First-principles data

Calculations on cubic ordered Cs0.5Rb0.5VN2 (#216) with DFT (PBEsol) yield a transverse sound velocity vt of the polycrystalline aggregate of 3.026 km s⁻¹ and a Debye temperature from elastic constants of 389.1 K.
With DFT (PBEsol), we obtain for monoclinic K3Ag2AuCl6 (#12) a transverse sound velocity vt of the polycrystalline aggregate of 0.690 km s⁻¹ and a Debye temperature from elastic constants of 70.15 K.
With PET-OMat-S (machine-learned potential), we obtain for monoclinic ordered BaPdSi1.5Ge1.5 (#5) a transverse sound velocity vt of the polycrystalline aggregate of 2.412 km s⁻¹ and a Debye temperature from elastic constants of 288.9 K.
With MACE-MPA-0 (machine-learned potential), we obtain for monoclinic Cd3Al3Sb3SO2 (#8) a transverse sound velocity vt of the polycrystalline aggregate of 1.613 km s⁻¹ and a Debye temperature from elastic constants of 186.9 K.
Calculations on monoclinic KHI2 (#15) with rVV10 yield a transverse sound velocity vt of the polycrystalline aggregate of 0.974 km s⁻¹ and a Debye temperature from elastic constants of 97.92 K.
Calculations on orthorhombic Y2PtP (#38) with hybrid DFT (HSE06) yield a transverse sound velocity vt of the polycrystalline aggregate of 2.671 km s⁻¹ and a Debye temperature from elastic constants of 318.5 K.
With hybrid DFT (HSE06), we obtain for orthorhombic NbRuIrCo (#47) a transverse sound velocity vt of the polycrystalline aggregate of 3.610 km s⁻¹ and a Debye temperature from elastic constants of 500.9 K.
Calculations on monoclinic Sc3Al3P2O6 (#12) with DFT (PBEsol) yield a transverse sound velocity vt of the polycrystalline aggregate of 4.020 km s⁻¹ and a Debye temperature from elastic constants of 575.2 K.
Calculations on HfSnS4 (Pnc2) with PET-OMAD-S (machine-learned potential) yield a transverse sound velocity vt of the polycrystalline aggregate of 2.319 km s⁻¹ and a Debye temperature from elastic constants of 278.1 K.
Calculations on monoclinic ordered CdI0.5Cl2.5 (#5) with hybrid DFT (HSE06) yield a transverse sound velocity vt of the polycrystalline aggregate of 0.670 km s⁻¹ and a Debye temperature from elastic constants of 64.43 K.
Calculations on orthorhombic ordered Cd0.25Zn0.5Hg0.25S0.25Te0.75 (#38) with Stillinger-Weber (force field) yield a transverse sound velocity vt of the polycrystalline aggregate of 1.868 km s⁻¹ and a Debye temperature from elastic constants of 204.0 K.
With DFT (PBEsol), we obtain for trigonal Ba3FeNb2O9 (#164) a transverse sound velocity vt of the polycrystalline aggregate of 3.495 km s⁻¹ and a Debye temperature from elastic constants of 488.5 K.
With DFT (PBEsol), we obtain for orthorhombic scandium tantalate (#30) a transverse sound velocity vt of the polycrystalline aggregate of 3.275 km s⁻¹ and a Debye temperature from elastic constants of 483.0 K.
With DFT (PBEsol), we obtain for orthorhombic SnGe2S6 (#43) a transverse sound velocity vt of the polycrystalline aggregate of 1.394 km s⁻¹ and a Debye temperature from elastic constants of 150.0 K.
Calculations on rhombohedral KMoCl6 (#148) with DFT (PBEsol) yield a transverse sound velocity vt of the polycrystalline aggregate of 1.087 km s⁻¹ and a Debye temperature from elastic constants of 120.0 K.
Calculations on orthorhombic Sr2MgGa7 (#21) with DFT (PBEsol) yield a transverse sound velocity vt of the polycrystalline aggregate of 2.431 km s⁻¹ and a Debye temperature from elastic constants of 291.2 K.
With BEEF-vdW, we obtain for monoclinic MgAs3P (#7) a transverse sound velocity vt of the polycrystalline aggregate of 2.659 km s⁻¹ and a Debye temperature from elastic constants of 307.4 K.
With DFT (PBEsol), we obtain for orthorhombic ZnCd2O3 (#36) a transverse sound velocity vt of the polycrystalline aggregate of 1.860 km s⁻¹ and a Debye temperature from elastic constants of 257.7 K.
Calculations on orthorhombic CoCuPt8 (#65) with MACE-MPA-0 (machine-learned potential) yield a transverse sound velocity vt of the polycrystalline aggregate of 1.908 km s⁻¹ and a Debye temperature from elastic constants of 260.1 K.
Calculations on monoclinic CsSnCl2Br (#8) with SOGGA yield a transverse sound velocity vt of the polycrystalline aggregate of 1.149 km s⁻¹ and a Debye temperature from elastic constants of 117.2 K.
Calculations on tetragonal indium(III) phosphate (#82) with DFT (PBEsol) yield a transverse sound velocity vt of the polycrystalline aggregate of 1.617 km s⁻¹ and a Debye temperature from elastic constants of 207.0 K.
With PET-OMat-S (machine-learned potential), we obtain for tetragonal FeNi5Zn2C2 (#139) a transverse sound velocity vt of the polycrystalline aggregate of 3.118 km s⁻¹ and a Debye temperature from elastic constants of 474.1 K.
With DFT (PBEsol), we obtain for orthorhombic BeCd2Zn2Se5 (#44) a transverse sound velocity vt of the polycrystalline aggregate of 2.113 km s⁻¹ and a Debye temperature from elastic constants of 246.8 K.
Calculations on orthorhombic ordered W0.5Mo0.5Pt (#47) with DFT (PBEsol) yield a transverse sound velocity vt of the polycrystalline aggregate of 2.954 km s⁻¹ and a Debye temperature from elastic constants of 397.4 K.